DFT results

| formula | case | method | remark | log10 k (s⁻¹) for barrier crossing from the adsorbed state, 100 °C | log10 k (s⁻¹) for barrier crossing from the adsorbed state, 200 °C | log10 k (s⁻¹) for barrier crossing from the adsorbed state, 300 °C | log10 k (s⁻¹) for barrier crossing from the adsorbed state, 400 °C |
|---|---|---|---|---|---|---|---|
| hydroxylated rutile SnO2(110), with 4.7 terminal OH and 4.7 bridging OH per nm² | reaction O-H* + GaCl3 → O-GaCl2* + HCl (first ligand exchange), 1.29 nm² cell | transition-state theory on RPBE//r²SCAN+rVV10 | r2SCAN+rVV10 missed its lab check on barriers; a lower path may exist; other bonds change too; sensitive to the slab's thickness | 0.8 | 3.4 | 5.1 | 6.3 |